adsorbate-free GaN(11-20), neutral Ca atom on Ga's site, 1.14 nm² slab cell by r²SCAN+rVV10 → bond length averaged over all bonds from a second-atomic-layer Ca atom to the host lattice 2.29 Å, mean Ca–host bond distance with Ca in the 3rd atomic layer 2.40 Å, mean length of the Ca atom's bonds to the host in the fourth atomic layer 2.39 Å, average Ca–host bond length in the fifth layer 2.23 Å